{"formula": "polar orthorhombic HfO₂ (No. 29) with 1.56% of the anions replaced by C and 1.56% of the O sites vacant to balance charge", "case": "relaxed lattice, Hf₃₂CO₆₂ simulation cell", "xc": "HSE06", "one third of the trace of the static dielectric tensor at fixed strain": 22.0, "εaa(0) at fixed strain, a being the long axis": 18.5, "b-axis static k value at fixed strain": 23.9, "static relative permittivity εr along the polar c-axis at constant strain": 23.7}
{"formula": "second intermediate along the reaction coordinate for Si–N cleavage by OH⁻ in water (SiCN modeled as a SiF₃-N(CH₃)₂ cluster)", "case": "3 further explicit waters, etchant at 1 mol/L, associative path; at this point: adduct", "xc": "ωB97M-V/SMD//B3LYP-D4", "WBI(Si–N_leaving)": 0.41, "intrinsic atomic orbital (IAO) charge on the Si center [e]": 1.98, "leaving-nitrogen IAO charge [e]": -0.49, "bond order (Wiberg) of the new Si–O linkage": 0.83}
{"formula": "reaction Ir(Me-amd)(CO)2* → Ir(CO)2* + Me-amd* on Ir(111) precovered with 11.2 Al per nm²", "case": "1.61 nm² cell, Me-amd: N,N'-dimethylacetamidinate", "xc": "harmonic transition-state theory on rev-vdW-DF2", "remark": "this method missed its lab check on clean surfaces' barriers; the surface itself rearranges; the search may have missed a lower arrangement of the layer; may be too fast, as any rise to the separated fragments isn't counted", "log₁₀ of the surface reaction probability per collision from the gas phase at 300 °C": 0.0}
{"formula": "reaction Ni(tmeda)Cl2(g) + 1/2 CH3OH(g) → Ni(s) + tmeda(g) + 1/2 CO(g) + 2 HCl(g)", "case": "tmeda: tetramethylethylenediamine", "xc": "r2SCAN+rVV10//rev-vdW-DF2", "remark": "this method missed its lab check, putting depositions too far uphill", "reaction energy (electronic) [eV]": 2.31, "reaction Gibbs energy at 200 °C with all gaseous species at partial pressures of 1 bar [eV]": 0.50, "reaction Gibbs energy at 300 °C with all gaseous species at partial pressures of 1 bar [eV]": 0.19, "reaction Gibbs energy at 400 °C with all gaseous species at partial pressures of 1 bar [eV]": -0.12}
{"formula": "substitutional C_Si at the coincidence-site interface of C54-structure TiSi₂(001) with wurtzite-structure AlN(000-1) terminated by N", "case": "one solute per 0.79 nm² of interface, 4:9 surface-cell match, rotation angle 0.1°, AlN under 2.5% and 1.9% in-plane strain, a shortest, c longest", "xc": "r²SCAN", "remark": "this method missed its lab check; an idealized interface, with no sites tried inside the AlN; a lower, rearranged form isn't counted; the conductor would break within itself first; the fracture surfaces are metastable", "free-surface minus interface segregation energy per solute atom (Rice-Wang, negative = embrittling), with the solute on the TiSi₂ fracture surface [eV]": -0.47, "change in work of separation per unit area, solute on the TiSi₂ fracture surface [J/m²]": -0.10}
{"formula": "the aqueous cleavage of the Si-N bond of SiF3-N(SiH3)2 (a cluster model of silicon nitride) by F⁻", "case": "2 further explicit waters, etchant at 1 mol/L, associative path", "xc": "LC-ωPBE-D3(BJ)/SMD//B3LYP-D4", "remark": "this method missed its lab check; no saddle was found, so a constrained structure stands in for it", "ΔG‡(TS1) vs. separated reactants (Si–F formation, 25 °C) [kJ/mol]": 33.9}
{"formula": "germanium (100)-(2×1) surface, dimer dangling bonds each saturated by one H", "case": "reaction Ge-H* + SiH(NMe2)3 → Ge-NMe2* + SiH2(NMe2)2 (ligand's swap with surface hydrogen), 1.28 nm² surface cell", "xc": "RPBE//r2SCAN+rVV10", "remark": "not checked against measurements", "pre-reaction adsorption energy, negative when bound [eV]": 0.47, "overall reaction energy, from separated reactants to separated products [eV]": 0.67, "reaction energy from separated reactants to separated products, best site found [eV]": 0.65, "ΔE_rxn from the separated reactants to the adsorbed products, prior to desorption [eV]": 1.09, "energy cost of desorbing the gaseous product from the surface [eV]": -0.42}
{"formula": "a-Al₂O₃ (7.2 F/nm²)", "case": "etch step *AlF2 + *O + HF(g) + HF(g) → *AlF2-F + *O-H + HF(g) (HF splitting its H-F bond over AlF2 and O, with a second HF as the proton's relay), Al site with initial bonds d(Al–F) = 1.65 and 1.72 Å, d(Al–O) = 1.79 and 1.82 Å, A_cell = 1.11 nm²", "xc": "rev-vdW-DF2//r2SCAN+rVV10", "remark": "not checked against measurements; a higher saddle may lie on the way; a lower path may exist; one patch of a glass that a learned potential made; one site of one small amorphous model; the barrier may be largely the molecule's release from another site; the surface is metastable, as it has a lower form", "Ea (from the adsorbed state) [eV]": 0.99, "relative TS energy (separated reactants = 0) [eV]": -0.80, "energy barrier for the back reaction from the adsorbed product complex [eV]": 0.29}
{"formula": "Nb₄N₃", "sg": "I4/mmm", "case": "vanadium diffusion by exchange with a vacancy, substituting for Nb, as a complex with a vacant Nb site", "xc": "RPBE on r2SCAN geometries", "local magnetic moment on V in the most stable configuration [Bohr magnetons]": 1.04}
{"formula": "CH₃OH(ad) → CH₂OH(ad) + H(ad) on Cp/Rh(111) (Cp precoverage 1.9 × 10¹⁴ cm⁻²)", "case": "surface cell area 1.57 nm²", "xc": "harmonic transition-state theory on rev-vdW-DF2", "remark": "this method missed its lab check on clean surfaces' barriers", "log10(kf/s⁻¹) at 200 °C": 6.3, "log10(kf/s⁻¹) at 300 °C": 7.3, "log10(kf/s⁻¹) at 400 °C": 8.0, "300 °C reverse rate constant per site at unit coverages, log10(k/s⁻¹)": 7.2}
{"formula": "β-gallium sesquioxide", "case": "defect pair of beryllium substituting for gallium and titanium substituting for gallium, charge 0, at a 4-fold site of Ga and a 6-fold site of Ga, C1 symmetry, local vibrational mode: the only one", "xc": "PBEsol at r2SCAN's lattice", "remark": "its lab check passed, but had no case like this; may lie within the host's longitudinal optical band", "harmonic wavenumber [1/cm]": 809}
{"formula": "clean (110) facet of RuO₂", "case": "ordered monolayer of the carboxylic acid C7H6O2 (R-COOH → RCOO* + H*, R = phenyl, H* on a surface anion), 3.4 × 10¹⁴ molecules/cm², 2 per cell", "xc": "rev-vdW-DF2", "remark": "this kind of calculation missed its lab check; r2SCAN+rVV10's magnetism here may be an artefact; without spin, though the layer may be magnetic", "ML thickness (top atom of uncoated substrate to top atom of film, leaving out H) [Å]": 5.5}
{"formula": "AlCl₃ surface species on the mixed Al–Ni termination of NiAl(110) with cyclopentadienyl (Cp) preadsorbed at an areal density of 3.7 nm⁻²", "case": "surface cell area 1.64 nm²", "xc": "rev-vdW-DF2", "remark": "this method missed its lab check on clean surfaces; an adsorbed state may be short-lived", "energy of adsorption (negative = exothermic) [eV]": -1.17}
{"formula": "a Si dangling bond (backed by two Si and one O) near the interface of HfO2 on Si(001)", "case": "0.4 Å into the Si from interface 1, the upper (001) face of Si against HfO2, total charge 0, reaction: Si-H + H2O → Si-OH + H2", "xc": "HSE06", "remark": "one path at one site in one model; not checked against measurements", "transition state (TS) energy with the non-interacting neutral passivated defect and H₂O gas molecule as the reference [eV]": 1.59, "E_final − [E(isolated neutral passivated site) + E(H₂O, gas)] [eV]": -0.47}
{"formula": "ZnS", "sg": "F-43m", "case": "Br on S's site at the intrinsic stacking fault on (111), charge +1", "xc": "PBEsol on r2SCAN geometries", "remark": "not checked against measurements", "dopant segregation energy at the site closest to the fault plane, taken from the side of the polar fault with the lower dopant energy, negative values meaning segregation is favored [eV]": -0.001, "minimum segregation energy over sites near the planar fault, for the side of the polar fault on which the defect has the lower energy, negative if bound to the fault [eV]": -0.011}
{"formula": "GaSb (F-43m) with Be replacing 3.12% of the Ga atoms (5.5×10²⁰ cm⁻³)", "case": "ordered doping with neutral centers, lattice parameters constrained to undoped r2SCAN+rVV10 values, excluding spin-orbit coupling", "xc": "r²SCAN", "remark": "the same calculation in HSE06 missed its lab check", "theoretical hole-induced band gap change in the pristine host (jellium model, equal carrier density) [eV]": 0.001, "absorption-edge upshift ΔE (undoped host + jellium, same hole concentration p) [eV]": 0.487, "optical effective mass for the same hole doping modelled by a uniform neutralising background instead of dopants [mₑ]": 0.321, "unscreened plasma energy of the pristine host with as many holes and a uniform compensating background charge [eV]": 1.54}
{"formula": "ZB gallium monoarsenide", "case": "defect pair of beryllium substituting for gallium and tin substituting for gallium, charge 0, atom: As with 1 Be at 2.30 Å, 2 Ga at 2.46 Å and 1 Sn at 2.60 Å, 2.3 Å from the defect", "xc": "PBEsol ΔSCF on r2SCAN geometries", "remark": "such values missed their lab check; one k-point can split like atoms by about 0.3 eV", "As 3d core-level binding energy shift from the defect-free crystal [eV]": 0.06}
{"formula": "interstitial H near the interface of SiO₂ on the polar faces of GaN", "case": "1.5 Å into the amorphous SiO2 from interface 1, the Ga face, (0001), of GaN against SiO2, bonded to 1 O at charge +1, bonded to 1 Ga at charge -1, Fermi level at the VBM of GaN, against H2 molecules", "xc": "r²SCAN", "remark": "one site in one model; not checked against measurements", "defect formation energy in charge state +1 [eV]": -2.00, "defect formation energy in charge state -1 [eV]": 1.76}
{"formula": "monoclinic HfO2", "sg": "P21/c", "case": "Al on Hf's site next to interstitial Cu, charge +3, spin 1/2, about C1 symmetry, nucleus: Cu with 5 O at 1.80 to 2.36 Å, 1 Al at 2.53 Å and 1 Hf at 2.68 Å, part of the defect, 3.24 Å from the atom with the most spin", "xc": "PBEsol on HSE06 geometries", "remark": "not checked against measurements", "e²Qq/h for ⁶³Cu [MHz]": 63.5}
{"formula": "clean Cu(100)", "case": "ordered monolayer of the sulfonic acid C10H5F17O3S (R-SO3H → RSO3* + ½ H2, R = 1H,1H,2H,2H-perfluorodecyl), 2.63 × 10¹⁴ molecules/cm², 1 per cell", "xc": "rev-vdW-DF2", "number of gauche defects in the tails [per cell]": 0, "average number of bonds anchoring the adsorbate to the surface [per molecule]": 4, "bond length ⟨r(O_mol–Cu_surf)⟩ [Å]": 2.22}
{"formula": "the gas-phase abstraction Pt(acac)2 + Cl → Pt(CH3C(O)CHC(CH2)O)(acac) + HCl", "case": "acac: acetylacetonate", "xc": "PBE0-D3(BJ)//ωB97X-D3(BJ)", "remark": "the same calculation in ωB97M-V missed its lab check on activation energies", "ΔH‡(298 K) relative to separated reactants on the doublet surface [kJ/mol]": -36.4}
{"formula": "gaseous GaCl2(NH2)", "case": "name: amidodichlorogallium", "xc": "binary-encounter-Bethe (BEB) theory on G0W0 levels//ωB97X-D3(BJ)", "remark": "not checked against measurements", "electron kinetic energy at the ionisation cross-section peak (E_peak) [eV]": 74}
{"formula": "beta-Si₃N₄ (0001) (clean surface)", "case": "C atom (bonded to 2 H, N and C; C-N 1.50 Å, C-C 1.52 Å) of intact adsorbed Zr(NEtMe)4, at a coverage of 0.67/nm²", "xc": "r2SCAN+rVV10", "remark": "the surface is metastable, as it has a lower form; partly dissociated, with a bond stretched by over 18%", "shortest C–H bond length [Å]": 1.08, "maximum C–H bond length [Å]": 1.09, "height above the topmost non-hydrogen atom of the adsorbate-free surface [Å]": 1.8}
{"formula": "gaseous NiBr(NH2)", "case": "name: amidobromonickel", "xc": "binary-encounter-Bethe (BEB) theory on G0W0 levels//ωB97X-D3(BJ)", "remark": "not checked against measurements", "⟨σ_ion v⟩ for Maxwellian electrons at kT_e = 2 eV [m³/s]": 3.4e-16, "⟨σ_ion v⟩ for Maxwellian electrons at kT_e = 3 eV [m³/s]": 2.6e-15, "⟨σ_ion v⟩ for Maxwellian electrons at kT_e = 5 eV [m³/s]": 1.6e-14, "⟨σ_ion v⟩ for Maxwellian electrons at kT_e = 10 eV [m³/s]": 7.4e-14}
{"formula": "Si(001)-(2×1) with SB steps having rebonded edges and H passivation away from the reaction site", "case": "reaction CH3* + H* → CH4(g) (recombinative desorption) at two neighbouring rebonded atoms at a step's foot (Si-CH3 and Ge-H), 4.73 nm² surface cell", "xc": "HSE06-D3(BJ)//r2SCAN+rVV10", "remark": "r2SCAN+rVV10 missed its lab check on barriers; a state with two lone dangling bonds may have a lower, spin-polarized form", "activation barrier [eV]": 2.75, "reverse barrier height with respect to the products in their adsorbed state [eV]": 1.11}
{"formula": "2H-aluminium nitride", "case": "defect pair of carbon substituting for nitrogen and magnesium substituting for aluminum, charge +1, spin 1/2, about C1 symmetry, nucleus: Al with 3 N at 1.86 to 1.88 Å and 1 C at 1.93 Å, 1.93 Å from the atom with the most spin", "xc": "HSE06", "remark": "this charge is never the stable one; the isotropic part lacks core polarization", "²⁷Al principal hyperfine constant Aii (smallest in magnitude) [MHz]": -24.3, "aluminum-27 A-tensor principal value ranked second by magnitude [MHz]": -24.9, "²⁷Al principal hyperfine constant Aii (largest in magnitude) [MHz]": -26.0}
{"formula": "TaP", "sg": "I41md", "case": "free-standing 1.14 nm thick (001) film, 8 atomic layers, unlike faces with the top one Ta-terminated, with 9 N atoms/nm² adsorbed in an ordered layer on the top face, 300 K, current along the more conductive in-plane <100> axis, by projection on atomic spheres", "xc": "r²SCAN", "layer-resolved ballistic conductance fraction (layer 6 from the top, P plane) [%]": 2.7, "layer-resolved ballistic conductance fraction (layer 7 from the top, Ta plane) [%]": 16.2, "layer-resolved ballistic conductance fraction (layer 8 from the top, P plane) [%]": 10.0}
{"formula": "parallel bilayer of GeI2 in AbC CaB stacking", "case": "stacking written from the bottom layer up, anion sites capitalized", "xc": "optB86b-vdW", "remark": "not checked against measurements; sensitive to the choice of valence shells", "stacking energy relative to AbC AbC [meV per unit cell]": 78.45, "interlayer distance between facing atomic planes [Å]": 4.047}
{"formula": "short-circuited Ru(0001)/Hf₀.₅Zr₀.₅O₂(111)/Ru(0001) capacitor with a polar Pca2_1 film", "case": "6 cation planes thick, ordered alloy, hcp Ru strained to fit the film, abrupt single-domain model, polarization counted from cubic fluorite, with Hf in place of all the outermost cations at its top interface, polarized toward the top interface", "xc": "PBEsol with a finer k-mesh on r2SCAN+rVV10 geometries", "remark": "the same calculation in HSE06 missed its lab check", "electron injection barrier at the electrode from which the polarization points away [eV]": 1.56, "conduction-band offset from the electrode Fermi level (P toward the interface) [eV]": 1.64, "depth of the valence-band maximum below the electrode Fermi level (P away from the interface) [eV]": 2.45, "hole SBH at the interface on the head side of the polarization vector [eV]": 2.37}
{"formula": "non-crystalline InGaZnO₄ formed by cooling at 270 kelvin per picosecond", "case": "O atom (of a hydroxyl; neighbours Ga at 1.85 Å (which has 4 O), Ga at 1.99 Å (5 O); H at 0.982 Å; 0.98 Å from the defect) at interstitial H (charge +1; as a hydroxyl; nearest metals Ga at 2.3 Å, Zn at 2.5 Å, Zn at 2.6 Å, Ga at 2.6 Å and Zn at 2.8 Å), spectral broadening 1 eV, measured ZnO peak used as the energy calibration standard", "xc": "LAK with a full core hole on r2SCAN geometries", "remark": "not checked against measurements; a learned potential made the glass; includes a lasting rearrangement of the glass", "O K-edge absorption intensity at the top of peak 1 of 3 (as a cross section) [Mb]": 1.23, "O K-edge XAS peak cross-section (peak 2 of 3) [Mb]": 1.06, "peak absorption cross section σ_peak at the oxygen K edge (3rd peak out of 3) [Mb]": 0.58}
{"formula": "non-crystalline SiO₂ with free OH, rearranged, then with added HF at an areal density of 0.7 nm⁻²", "case": "recoil ejection of F from the surface, 8.694 eV primary knock-on atom F in the topmost position, 1 F–Si bond to the slab, directed along the normal toward vacuum, 1.45 nm² cell, 0 K, one simulation", "xc": "r2SCAN molecular dynamics", "remark": "a learned potential made the glass", "displacement of F along the outward surface normal after 5.97 fs [Å]": 0.53, "displacement of F along the outward surface normal after 13.03 fs [Å]": 1.06, "displacement of F along the outward surface normal after 21.64 fs [Å]": 1.58, "displacement of F along the outward surface normal after 30.64 fs [Å]": 2.02, "displacement of F along the outward surface normal after 42.64 fs [Å]": 2.54, "displacement of F along the outward surface normal after 54.64 fs [Å]": 3.01}
{"formula": "ZrSiO₄ glass", "case": "reaction Zr-O + NH3 → Zr-NH2 + H-O of one molecule with one Zr-O bond, for one 1.99 Å Zr–O linkage taken as typical, its target Zr having 6 bonds to O and its leaving O bridging 3 Zr at 107° and 119° to the linkage, with the molecule at the site before reaction", "xc": "r2SCAN+rVV10", "remark": "a learned potential made the glass; other bonds change too", "Zr–O distance (attacked atom to leaving atom) [Å]": 2.08, "distance of the molecule's nitrogen atom from the attacked zirconium atom [Å]": 2.24, "N(molecule)–H(transferred) distance [Å]": 1.02, "distance between the leaving-group oxygen and the transferring hydrogen [Å]": 3.91}